Calculated properties

CoCu(11-20) in No. 187, 4.9 Å film
functional: PBEsol
avg. NN distance rNN: 2.350 angstrom
height difference between the highest and lowest nuclei in the film: 3.639 angstrom
shortest interatomic distance: 2.300 angstrom